First-principles data

With r2SCAN+rVV10, we obtain for a top In atom (originally bonded to 5 O) carrying 3 Cl and 2 NH3 (the surface has 3 H on its O atoms) on bare bixbyite-type In$_2$O$_3$(111) (cell area 1.78 nm²) a Bader charge of the In atom of 1.80 e, a total Bader charge of the ligands of -1.73 e, an outward displacement of the In atom of 2.60 Å, a length of the In atom's shortest bond to the surface of 2.17 Å and a number of the In atom's remaining bonds to the surface of 1.